compound & case & method & shortest interfacial N-Rh bond, adsorbate N to substrate Rh [angstrom] \\
\hline
tBuNH2 adsorbed on bare Rh(111) & coverage 1.01 per nm², intact & vdW-DF2 & 2.26 \\